Computed values

[HSE06 on r2SCAN geometries] GaSb (space group F-43m), recoiling Ga atom, bonded to 4 Sb, 144-atom cell at 0 K, kicked along [0.27 -0.77 1], 48° from pointing at a bonded neighbour, on a line that passes 1.1 Å from the Ga atom 4.2 Å ahead, one trajectory after a recoil of 7.57 eV (remark: not checked against measurements): highest potential energy of any trajectory frame, referenced to the ideal crystal = 7.04 eV
[ωB97M-V//r2SCAN+rVV10] Cl-passivated Ge(001)-(2×1), reaction SiH2Cl2(g) + Cl* → H* + SiHCl3(g) (exchange with a surface group; the two bonds swap partners) at a surface Ge atom, 2.56 nm² surface cell (remark: not checked against measurements): forward reaction barrier from the adsorbed state = 1.42 eV, apparent activation energy (TS relative to the separated reactants) = 1.14 eV, ΔE‡_rev (adsorbed products) = 1.75 eV, overall energy barrier including desorption (largest rise from any state to a later one) = 1.42 eV